Computed values

- Mg2SnSiN4 (I-4): Kwant, on bands from HSE06 with spin-orbit coupling (remark: or more, for an indirect gap, without phonons) tunnelling resistance at zero bias 5 log₁₀ of Ω cm²